Calculated properties

DFT (PBEsol) predicts that the band of the bend of OH bonded to Hf (mixed with the motion of the slab's own bonds; torsion of OH bonded to Si; one mode per cell) at the reacting site before the step Hf-O-H* + ZnEt2 → Hf-O-ZnEt* + C2H6 (earlier: HfCl4 binds at O-H and loses Cl as HCl, then H2O replaces the grafted group's Cl with OH, releasing HCl (three times)) on hydroxylated α-cristobalite SiO2(101) (single silanols, 4.9 OH/nm²) (1.6 nm² supercell) (remark: not checked against measurements; less sure, as it couples to atoms that were held; rough, from few k-points) has an infrared intensity (per cell, summed over both in-plane directions) of 210 km/mol.